When LaFe2P2 (I4/mmm) is calculated with DFT-PBE, the V/N is 16.0 Å3/atom.
When cubic ordered AlSb₀.₂₅As₀.₇₅ (P4̄3m) is calculated with DFT-PBEsol (remark: doubtful), the low-frequency dielectric constant is 12.6.
When gamma-GaSe (R3m) is calculated with PET-OMAD-S+D3(BJ) (machine-learned potential), the c44 is 14.64 GPa.
We ran PBE+D3(BJ) on orthorhombic WMo₂ReSe₈ (Pmm2) (+2% biaxial strain in (010), no Poisson relaxation) and found that its mean density of states in a window of roughly ±0.4 eV centred on E_F is 0.244 states/eV per atom, its E_strain is 8.953 meV/atom and its average of the two in-plane principal stresses (tension taken as positive) is 3.585 GPa.
We ran PET-OMAD-S (machine-learned potential) on monoclinic Ge₂HfN₄ (Pm) (+3% (010) biaxial strain) and found that its V/N is 14.3 Å3/atom.
When tetragonal NbZrCN (P4/mmm) is calculated with DFT-PBE, the mean density of states in a window of roughly ±0.2 eV centred on E_F is 0.362 states/eV per atom and the average Fermi velocity is 7.793 10⁵ m/s.
We ran PET-OMat-S (machine-learned potential) on FeBC (P63mc) (-0.5% biaxial strain in the (11-20) plane) and found that its V/N is 7.7 Å3/atom.
We ran GW (G0W0 from PBE) on tetragonal PTO (P4mm) and found that its theoretical band-gap energy is 3.58 eV.